Calculated properties

Y-Mn-Co compound Y2Mn2Co15 (space group No. 166); r2SCAN meta-GGA; formation energy: -0.1 eV per atom
Ba2YMn3O7 (barium yttrium manganese oxide) (space group No. 47); r2SCAN+U; volume: 14 Å³ per atom
ScHf3Zr2N6 (scandium hafnium zirconium nitride) (space group No. 12); r2SCAN meta-GGA; interband ε2 (0.5 eV): 107; interband ε2 (0.75 eV): 72; interband ε2 (1 eV): 28; interband ε2 (1.25 eV): 12; interband ε2 (1.5 eV): 6.0; interband ε2 (2 eV): 2.2
AgMoO2(AsO4) (space group No. 19); r2SCAN meta-GGA; electron mass (along a): 1.2 m_e; electron mass (along c): 2.7 m_e; electron mass (along b): 4.1 m_e